At the LAK on r2SCAN geometries level, an O atom (bonded to 1 In and 2 Ga at 1.90 to 2.16 Å) in amorphous In-Ga-Zn oxide (In:Ga:Zn = 2:3:1) (defect-free, quenched sample 6) (remark: such values missed their lab check; a learned potential made the glass) shows a ¹⁷O QCC (C_Q) of 3.59 MHz.
At the r2SCAN ΔSCF on r2SCAN+rVV10 geometries level, an F atom (bonded to 2 Hf of the surface) of reacted NF3 (split into NO (with O from the slab, on O) and 3 × F (on Hf)) on OH-terminated m-HfO2(001) (7.6 bridging OH nm⁻²) (coverage 0.95 × 10¹⁴ cm⁻²) (remark: not checked against measurements; other products may be lower) shows a chemical shift ΔEb of the fluorine 1s binding energy relative to fluorine bonded to nitrogen in NF3 vapour of -4.88 eV, an initial-state contribution to the fluorine 1s chemical shift from fluorine bonded to nitrogen in NF3 vapour of -3.07 eV and a final-state effect on the F 1s core-electron binding energy shift from F bonded to N in gaseous NF3 of -1.81 eV.
According to HSE06 hybrid DFT, an O vacancy close to the o-HfO2(100)/a-Al2O3 heterointerface (interface 1, 5.9 Å deep in orthorhombic HfO2, Hf coordination 3) (remark: one site in one model; a metastable level; the defect moves or rebonds away from this site; this method missed its lab check) has a trap energy above the o-HfO2 valence band maximum, +2/+1 transition of 5.25 eV, a depth of the (+2/+1) trap level below the conduction band edge of orthorhombic HfO2 of 0.78 eV, an ε(+2/+1) − E_VBM, a-Al2O3 of 4.98 eV and a (+2/+1) charge transition level below the CBM of amorphous Al2O3 of 0.46 eV.
At the r2SCAN+rVV10 on rescaled rev-vdW-DF2 geometries level, B migration (inward) at NiSi2(111) (Si termination) (2.0 B nm⁻², initial state: lowest-energy site ≤ 2.58 Å deep, final state: lowest-energy site 2.58–5.16 Å deep) (remark: not checked against measurements; a host atom moved far off its site; metastable, as a structure with a displaced host atom lies lower; a lower minimum on the outer side makes the barrier from there higher; the saddle leads to a state with a displaced host atom) shows an overall activation energy (no ZPE) of 1.07 eV.
According to ωB97M-V//r2SCAN+rVV10, C2H4 adsorbed on fluorinated rutile SnO2(110), with 4.7 terminal F and 4.7 bridging F per nm² (coverage 0.78 per nm², intact) (remark: not checked against measurements; depends on the slab's thickness) has an adsorption energy E_ads (negative = exothermic) of -0.35 eV.
At the HISS level, a pair made of Ta at the Hf position and the H interstitial in HfZrO4 in Pc (spin-polarized, total moment 1 μB at charge state +1 and 0 μB at charge state 0, not the lowest-energy structure but a metastable one at charge state +1) (remark: one charge is never the lowest (negative U); a lower electronic state was found; one vibration describes it poorly; such barriers missed their lab check, and real ones can be far lower) shows a classical barrier to electron trapping by the defect in charge state +1, from configuration-coordinate curves of 0.21 eV and a Marcus-theory energy barrier to electron capture, initial charge +1 of 0.01 eV.
According to r2SCAN-D4/SMD//B3LYP-D4, the aqueous cleavage of the Sc-O bond of Sc(OH)F(H2O)-OSc(OH)2(H2O) (a cluster model of Sc2O3) by F⁻ (3 further explicit waters, etchant at 1 mol/L, a path on which the metal first binds the new group) (remark: this method missed its lab check; the metal has fewer neighbors than in many solids, so may react far more easily than its film; the metal may hold too few waters; ωB97M-V's barriers on metals are below measured ones; forms with a further bridge, which can be much lower, were left out) has a Gibbs energy of activation at 25 °C taken as the largest increase from the reactants or any preceding minimum of 40.3 kJ mol⁻¹ and a log₁₀(k_TST/s⁻¹) per bond (25 °C, [etchant] = 1 M) of 5.7.
According to HSE06 ΔSCF on r2SCAN+rVV10 geometries, a Sr atom (in C10H15Sr; bonded to 5 C, and to 4 O of the surface) of reacted Sr(C5Me5)2 (split into C10H15Sr (on O) and C10H16 (with H from the slab, with no bond to the surface)) on α-cristobalite SiO2(101) with 4.9 Q³ silanols/nm² (coverage 0.61 × 10¹⁴ cm⁻²) (remark: its lab check passed, but had no case like this; its calibration, in a metal, may not carry over; other products may be lower) has a Sr 3d5/2 binding energy (referenced to the vacuum level of the adsorbate-free surface, calibrated to one measured line) of 138.56 eV.
According to r2SCAN-D4//ωB97X-D3(BJ), Ta(CH3)3Cl2 + GeH2 → Ta(GeH2Cl)(CH3)3Cl (insertion, gas phase) (remark: the same calculation in ωB97M-V missed its lab check on transition metals' reaction enthalpies; the bond is only partly broken in the product) has an enthalpy change from reactants to products at 298 K of -108.2 kJ mol⁻¹.
At the r2SCAN+rVV10 level, the reaction O-H* + AlMe2(OiPr) → O-AlMe(OiPr)* + CH4 (first ligand exchange) on hydroxylated monoclinic ZrO2(-111), with 4.5 bridging OH per nm² (1.33 nm² cell) (remark: charges from the smooth valence density) shows an AIM charge of the reacting O atom in the transition structure of -1.43 e, an AIM charge of the reacting H atom in the transition structure of 0.52 e, an AIM charge of the reacting Al atom in the transition structure of 2.42 e and an AIM charge of the reacting C atom in the transition structure of -0.51 e.
According to DFT (PBEsol), a single Co adatom on 1 ML pseudomorphic Pd/Cu(100) (remark: not checked against measurements; the adatom is partly embedded, or the surface buckles under it; probably depends on the cell's size; the added element's arrangement is assumed) has a lowest hopping diffusion barrier of 0.623 eV and an adatom–surface atom exchange barrier, Eex of 0.893 eV.
According to r2SCAN+rVV10 on r2SCAN geometries, the recoil ejection of SiCl from the surface of Si0.5Ge0.5(100)-(2×1):H, one H per dimer atom, with an Cl areal density of 0.8 nm⁻² replacing H (SiCl launched as a whole along the outward normal, its Si having 3 bonds to surface Ge and lying 1.94 Å below the outermost atom, 1.22 nm² surface cell, T = 0 K) (remark: not checked against measurements) has an E_removal (neutral SiCl to infinite separation, unrelaxed) of 6.07 eV.
At the r2SCAN+rVV10 level, one Pt atom adsorbed on the Ir(111) slab with an applied equibiaxial tensile strain of 3% (remark: the program warned about an electronic state) shows a distance to the closest Ir atom at the energetically most favorable site of 2.50 Å, a had at the global-minimum site (zero at the clean surface's outermost atom) of 1.72 Å, a q_Bader at the most stable adsorption site of -0.18 e and a size of the adatom's Hirshfeld spin moment at its lowest-energy binding site of 0.00 μB.
According to r2SCAN-D4/SMD//B3LYP-D4, the Si(NH2)2(OH)-NH2 + 2 HF reaction in water (Si–N cleavage, silicon nitride cluster model) (3 extra explicit H2O, [preassociated etchant] = 1 M, associative mechanism) (remark: this method missed its lab check) has a Gibbs free energy of the reactant complex relative to the separated reactants at 25 °C of -21.1 kJ mol⁻¹, a first transition-state free energy referenced to the reactants at infinite separation (silicon–fluorine bond formation, 25 °C) of -5.3 kJ mol⁻¹, a free energy of intermediate 1 (adduct) at 25 °C with respect to the separated reactants of -60.4 kJ mol⁻¹, a Gibbs free energy of the second transition state (H transfer) relative to the separated reactants at 25 °C of -54.8 kJ mol⁻¹, a Gibbs free energy change from the separated reactants to the second intermediate, an adduct, at 25 °C of -103.1 kJ mol⁻¹ and a free energy of the third transition state (Si-N bond breaking) with respect to the isolated reactants at 25 °C of -56.9 kJ mol⁻¹.
According to HSE06 on r2SCAN geometries, an O atom (bonded to 1 In and 3 Zn; 3.18 Å from the defect) at interstitial H (charge -1; as a hydroxyl; nearest metals Zn at 2.3 Å, Zn at 2.3 Å, Zn at 2.6 Å, Zn at 2.7 Å and In at 2.8 Å) in amorphous multicomponent oxide with In, Ga and Zn cations in a mole ratio of 1:3:6 (remark: such values missed their lab check; a learned potential made the glass; metals trap two of the electrons, and in HSE06 such forms are almost never as stable as charge +1) has a ¹⁷O QCC (C_Q) of 2.23 MHz.
According to rev-vdW-DF2//r2SCAN+rVV10, the ligand transfer F* + TiCl4 → Cl* + TiFCl3, which hands Cl to a top Zr atom (originally bonded to 6 F) on amorphous ZrF4 (1.39 nm^2 surface supercell) (remark: r2SCAN+rVV10 missed its lab check on barriers; a higher saddle may lie on the way; one site of one small amorphous model) has an activation energy Ea, referenced to the adsorbed state of 0.03 eV, a relative energy of the transition state, with the separated reactants as zero of -0.29 eV, an energy barrier of the back reaction from the adsorbed products of 0.00 eV and a maximum energy climb along the path through desorption, from any state to a later one of 0.39 eV.
At the BEEF-vdW on rev-vdW-DF2 geometries level, an ordered monolayer of the carboxylic acid C12H25NO2 (R-COOH → RCOO* + ½ H2, R = 11-aminoundecyl) on Pt(111) (clean surface) (remark: this kind of calculation missed its lab check) shows a packing density with the lowest energy per molecule among 3.75, 4.28 and 5 of 3.75 molecules/nm².
At the DFT (PBEsol) level, rock salt AlN with Mg on 25% of the cation sites and Zr on 25% of the cation sites (stress-free, one quasi-random Al24Mg12Zr12N48 cell) (remark: the same calculation in r2SCAN+rVV10 missed its lab check) shows an energy relative to the wurtzite phase of 51.5 meV per formula unit.
According to HSE06 + a hydrogenic model with r2SCAN's band mass, Si at the Al position in Al4Sb3As in P-43m (ordered alloy) (remark: spin-orbit coupling matters here, and is left out; this method missed its lab check) has a (+1/0) thermodynamic transition level above the valence band edge of 1.40 eV and a donor ionization energy (+1/0) of 0.02 eV.
At the scalar-relativistic r2SCAN level, an isolated pair of neutral Lu and Ta atoms (lowest electronic state found, classical scattering by the repulsive part of the potential, Lu striking Ta at rest, by laboratory energy) (remark: not checked against measurements) shows a nuclear stopping cross section at 197 eV of 492 eV Å², a nuclear stopping cross section at 590 eV of 995 eV Å², a nuclear stopping cross section at 1967 eV of 2030 eV Å² and a nuclear stopping cross section at 5901 eV of 3640 eV Å².
At the r2SCAN with semicore states level, an In atom (bonded to 5 O at 2.07 to 2.13 Å) in amorphous In-Ga oxide (In:Ga = 2:1) (defect-free, quenched sample 8) (remark: such values missed their lab check, which had only other elements; a learned potential made the glass; the sign means little, as η is near 1) shows a ¹¹⁵In NMR quadrupolar coupling parameter C_Q of 167 MHz.
At the r2SCAN meta-GGA level, Fe at the In position in InP (lowest-energy structure taken separately for each charge) shows a relaxation volume in charge state 0 of -13.5 Å3, a strain derivative of the formation energy in charge state 0 under tensile biaxial strain in the (001) plane of 52 meV/% and a strain coefficient of the formation energy for uniaxial stress along [110], tension positive, charge state q = 0 of 26 meV/%.
At the r2SCAN on HSE06 geometries level, Ca on Y's site next to F on O's site in cubic Y2O3 in Ia-3 (charge +1, spin 1/2, on the Y site with 6 O at a mean 2.28 Å, about C1 symmetry, nucleus: Ca with 5 O at 2.28 to 2.48 Å and 1 F at 2.43 Å, part of the defect, 2.48 Å from the atom with the most spin) shows a ⁴³Ca nuclear quadrupole coupling constant of -4.64 MHz and a net unpaired spin inside the atomic Voronoi polyhedron of -0.002 electrons.
At the harmonic transition-state theory on optB88-vdW//rev-vdW-DF2 level, the reaction SiCl2N(C(CH3)(NCH3))(CH3)* → SiClN(C(CH3)(NCH3))(CH3)* + Cl* on Co/Si-terminated CoSi2(110) (remark: the same calculation in rev-vdW-DF2 missed its lab check on barriers) shows a log10(k1/s⁻¹), forward step, T = 200 °C of 10.8, a log10(k1/s⁻¹), forward step, T = 300 °C of 11.2, a log10(k1/s⁻¹), forward step, T = 400 °C of 11.5 and a log₁₀(k_−1/s⁻¹), reverse step, per site with θ = 1 for each reacting adsorbate, T = 300 °C of 9.8.